Computed values

Q: What does r²SCAN+rVV10 give for the etch step (*Si)SiH2F → *SiH + SiHF(g) (SiHF leaving) on Si(111) with one H on each top Si atom (simulation cell with a 1.15 nm² cross-section parallel to the surface)?
A: The Si-H distance of the newly formed bond in the product is 1.50 angstrom.